Calculated properties

[DFT (PBE)] Ta3Cr2HfN6 (No. 25), lattice fixed to that of HfTi2Ta3N6: mean nearest-neighbour distance = 2.173 Å, ⟨d⟩ from the Cr site to its 6 NNs = 2.175 Å
[DFT (PBE)] scandium orthotantalate (ScTaO4) (No. 65), -3.6% biaxial strain in (001), no Poisson relaxation: mean nearest-neighbour distance = 1.975 Å, minimum distance from O to its nearest neighbors = 1.925 Å, longest O–X distance (X = first-shell neighbor) = 2.082 Å
[DFT (r2SCAN)] Mo2VHfN4 (No. 25), lattice fixed to that of HfZrMo2N4: mean nearest-neighbour distance = 2.183 Å, ⟨d⟩ from the V site to its 6 NNs = 2.168 Å
[DFT (PBEsol)] CdCuAg (No. 74), uniaxial strain ∥ [001]: +1.5%, transverse dimensions constant: mean nearest-neighbour distance = 2.683 Å, minimum distance from Ag to its nearest neighbors = 2.603 Å, longest Ag–X distance (X = first-shell neighbor) = 3.105 Å
[DFT (PBEsol)] Be3ZnO4 (Amm2), +2.4% shear strain between [001] and [010]: mean nearest-neighbour distance = 1.659 Å, minimum distance from O to its nearest neighbors = 1.587 Å, longest O–X distance (X = first-shell neighbor) = 1.949 Å
[DFT (PBE)] FeWSn2 (P21), +2.4% biaxial strain in the (010) plane, other dimensions held: mean nearest-neighbour distance = 2.696 Å, minimum distance from W to its nearest neighbors = 2.794 Å, longest W–X distance (X = first-shell neighbor) = 3.125 Å
[DFT (r2SCAN)] ordered GeS1.5Se0.5, sheet: mean nearest-neighbour distance = 2.427 Å, height difference Δz between the highest and lowest atoms = 2.899 Å, unit cell dimension a = 3.466 Å, b-axis length = 5.993 Å, ⟨d⟩ from the Ge site to its 6 NNs = 2.445 Å
[DFT (PBE)] ordered Hf0.6Zr0.4N (No. 166), -1.5% biaxial strain in (0001), no Poisson relaxation: mean nearest-neighbour distance = 2.238 Å, minimum distance from Hf to its nearest neighbors = 2.215 Å, longest Hf–X distance (X = first-shell neighbor) = 2.261 Å
[DFT (PBEsol)] Al4ScInN6 (No. 156), lattice fixed to that of InGaAl4N6: mean nearest-neighbour distance = 1.901 Å, ⟨d⟩ from the Sc site to its 4 NNs = 2.018 Å
[DFT (r2SCAN)] Ir3La (No. 166), +2% strain applied along the [1-100] axis (remark: doubtful: the cells may differ in a second way, such as a distortion that only some of them made, so their differences needn't come from the stated change): mean nearest-neighbour distance = 2.745 Å, minimum distance from Ir to its nearest neighbors = 2.609 Å, longest Ir–X distance (X = first-shell neighbor) = 2.796 Å, mean transverse strain ε_trans = -0.726 %
[DFT (PBEsol)] Zn3SSeTe (No. 156), -1.5% biaxial strain in (0001), no Poisson relaxation: mean nearest-neighbour distance = 2.391 Å, minimum distance from Te to its nearest neighbors = 2.530 Å, longest Te–X distance (X = first-shell neighbor) = 2.604 Å
[DFT (r2SCAN)] Ni3IrSi4 (No. 9), uniaxial strain ∥ [001]: +1.6%, transverse dimensions constant: mean nearest-neighbour distance = 2.311 Å, minimum distance from Ir to its nearest neighbors = 2.351 Å, longest Ir–X distance (X = first-shell neighbor) = 2.468 Å
[DFT (r2SCAN)] lithium osmate (LiOsO3) (No. 167), +3% biaxial strain in (0001), no Poisson relaxation: mean nearest-neighbour distance = 1.972 Å, minimum distance from Li to its nearest neighbors = 2.009 Å, longest Li–X distance (X = first-shell neighbor) = 2.009 Å
[DFT (PBE)] 3C-carborundum (No. 216), +2.4% shear, axes [001] and [110]: mean nearest-neighbour distance = 1.886 Å, minimum distance from Si to its nearest neighbors = 1.886 Å, longest Si–X distance (X = first-shell neighbor) = 1.913 Å
[DFT (PBEsol)] Al3NP2 (P3m1), on the lattice of Ga3NP2: mean nearest-neighbour distance = 2.139 Å, average first-shell bond length around the Al site = 2.216 Å
[PBE+D3(BJ)] CuAgF4 (No. 14), +3.6% shear, axes [001] and [010]: mean nearest-neighbour distance = 1.915 Å, minimum distance from F to its nearest neighbors = 1.860 Å
[DFT (PBE)] HfSTe, sheet, strained +2.25% along both in-plane axes: mean nearest-neighbour distance = 2.705 Å, height difference Δz between the highest and lowest atoms = 3.335 Å, minimum distance from Hf to its nearest neighbors = 2.581 Å, longest Hf–X distance (X = first-shell neighbor) = 2.581 Å
[DFT (r2SCAN)] PbAsSe, sheet: mean nearest-neighbour distance = 2.550 Å, height difference Δz between the highest and lowest atoms = 3.718 Å, unit cell dimension a = 5.503 Å, b-axis length = 11.47 Å, ⟨d⟩ from the Pb site to its 4 NNs = 2.710 Å
[DFT (PBEsol)] Fe2PtPdNi4 (Pmmm), +2% biaxial strain in the (001) plane, other dimensions held: mean nearest-neighbour distance = 2.582 Å, minimum distance from Fe to its nearest neighbors = 2.581 Å, longest Fe–X distance (X = first-shell neighbor) = 2.610 Å
[DFT (PBEsol)] Sn3S2Se (P-3m1), +1% uniaxial strain along [11-20], other dimensions held: mean nearest-neighbour distance = 2.893 Å, minimum distance from S to its nearest neighbors = 2.879 Å, longest S–X distance (X = first-shell neighbor) = 2.896 Å
[DFT (PBE)] RuCr2NbCN (No. 6), +2% biaxial strain in (001), no Poisson relaxation: mean nearest-neighbour distance = 1.965 Å, minimum distance from Cr to its nearest neighbors = 1.823 Å, longest Cr–X distance (X = first-shell neighbor) = 1.980 Å
[DFT (r2SCAN)] RhRu11 (No. 38), +2.4% biaxial strain in (010), no Poisson relaxation: mean nearest-neighbour distance = 2.680 Å, minimum distance from Rh to its nearest neighbors = 2.702 Å, longest Rh–X distance (X = first-shell neighbor) = 2.787 Å
[DFT (PBEsol)] HfZr3 (P63/mmc), +1.6% biaxial strain in the (0001) plane, other dimensions held: mean nearest-neighbour distance = 3.150 Å, minimum distance from Zr to its nearest neighbors = 3.150 Å, longest Zr–X distance (X = first-shell neighbor) = 3.239 Å
[DFT (LDA)] lanthanum monoselenide (LaSe) (No. 225), lattice fixed to that of LaS: mean nearest-neighbour distance = 2.885 Å, ⟨d⟩ from the Se site to its 6 NNs = 2.885 Å